[r²SCAN] cubic Sn₂ClF₃ (P2₁3), (110) face: ionization energy = 6.4 eV
[r2SCAN+rVV10] hexagonal thallium bismuth diselenide (P6₃/mmc), (0001) face: ionization energy = 4.4 eV
[r2SCAN+rVV10] γ-sodium aluminum dioxide, (100) face: ionization energy = 5.0 eV
[r²SCAN] orthorhombic LaRb₂F₅ (Pnma), (101) face: ionization energy = 7.2 eV
[r²SCAN] monoclinic Al₂SiO₅ (C2/m), (11-2) face: ionization energy = 7.8 eV
[r2SCAN+rVV10] orthorhombic Zn₂CdTeSe₂ (Cmc2₁), (110) face: ionization energy = 5.8 eV
[r2SCAN+rVV10] BNO4 (P21), (101) surface: ionization energy = 8.0 eV
[r²SCAN] tetragonal lithium metaborate, (110) face: ionization energy = 6.8 eV
[r2SCAN+U] monoclinic FeMnF₅ (P2₁/c), (10-2) face: ionization energy = 6.9 eV
[r²SCAN] orthorhombic strontium dioxide (Cmmm), (010) face: ionization energy = 4.9 eV
[r²SCAN] AgSbTeO6 (P-31c), (0001) surface: ionization energy = 6.0 eV
[r²SCAN] rhombohedral barium fluosilicate (R-3m), (11-20) face: ionization energy = 9.1 eV
[r²SCAN] tetragonal Li₃Be₂PO₄F₄ (I-4), (100) face: ionization energy = 7.2 eV
[r²SCAN] CsAgI2 (Cmc21), (010) surface: ionization energy = 5.1 eV
[r²SCAN] HgCd2O3 (R-3m), (10-14) surface: ionization energy = 5.2 eV
[r2SCAN+rVV10] orthorhombic AsTeCl (Pnma), (101) face: ionization energy = 5.8 eV